DFT results

When a CH$_3$-treated Si dangling bond (C3 back-bonded) near the SiO$_2$/4H-SiC interface on the polar faces (at a depth of 0.8 Å in 4H-SiC, measured from interface 1 between its Si face (0001) and SiO$_2$) is calculated with DFT-r2SCAN (remark: one site in one model; its depth differs with its charge; this method missed its lab check), the d(C-H), q = 0 is 1.090 Å, the harmonic C-H stretch wavenumber, charge state 0 is 3071 1/cm, the anharmonic ν̃(C–H) stretch, charge state 0 is 2947 1/cm, the harmonic C-D bond-stretching wavenumber, charge state q = 0 is 2254 1/cm and the anharmonic C–D stretching-mode wavenumber (q = 0) is 2187 1/cm.